Task: estimate the r2SCAN result for SiNH glass (atomic ratio Si:N:H = 48:10:42, density 2.176 g/cm³) (remark: a learned potential made the glass).
Answer: static k value 10.1

Q: What does r2SCAN give for Ge–P–Te–Se glass (34 at.% Ge, 11 at.% P, 35 at.% Te and 20 at.% Se) (remark: a learned potential made the glass)?
A: The static k value is 19.4.

Q: What does r2SCAN give for Al-Si-O-N glass (cation ratio Al:Si = 50:50, N/(N+O) = 0.45) (remark: a learned potential made the glass)?
A: The static k value is 8.42.

Task: estimate the r2SCAN result for Si0.66Mg0.19Zr0.15Ox glass (remark: a learned potential made the glass).
Answer: static k value 6.71

Task: estimate the r2SCAN result for amorphous In66Ga24Sn10 oxide (remark: a learned potential made the glass).
Answer: static k value 15.9

Q: What does r2SCAN give for Sn0.35Zn0.27Al0.25Ga0.13Ox glass (remark: a learned potential made the glass)?
A: The static k value is 14.0.

Q: What does r2SCAN give for Hf0.45Y0.31La0.24Ox glass (remark: a learned potential made the glass)?
A: The static k value is 21.4.

Q: What does r2SCAN give for amorphous Al51Ba39Hf10 oxynitride with 28% N (remark: a learned potential made the glass)?
A: The static k value is 12.6.

Q: What does r2SCAN give for tin indium gallium oxide glass (Sn0.58In0.24Ga0.18O1.79) (remark: a learned potential made the glass)?
A: The static k value is 14.1.

Task: estimate the r2SCAN result for Ge0.64Zr0.21Ti0.09Bi0.06Ox glass (remark: a learned potential made the glass).
Answer: static k value 10.2

Task: estimate the r2SCAN result for amorphous Ge22Te66Se12 (remark: a learned potential made the glass).
Answer: static k value 24.5

Task: estimate the r2SCAN result for In0.71Ge0.29Ox glass (remark: a learned potential made the glass).
Answer: static k value 13.8